r²SCAN run on Cu [Fm-3m], cleavage through a sheet of Ru on Cu sites in the (111) plane, 4.52 Ru per nm² or 1 per 4 primitive cells of the plane, neutral cell, cut between atomic planes 2.06 Å apart (remark: not checked against measurements) finished: change in the work of rigid separation from the pure host value, per ruthenium atom = 0.32 eV, maximum traction under rigid separation = 24.8 GPa, relative shift of the maximum traction from the pure-crystal value = 11.3 %